compound; case; method; remark; ETS relative to the gas-phase reactant [eV]
the reaction MoO2I2* → MoO2I* + I* on Mo(110) precovered with 8.9 C per nm²; 1.12 nm² cell; RPBE//rev-vdW-DF2; "the layer has a lower arrangement that the search missed; the surface itself rearranges; the layer rearranges into a higher form than its reference, and a lower one may exist; may include a further rebuilding of the surface"; -4.42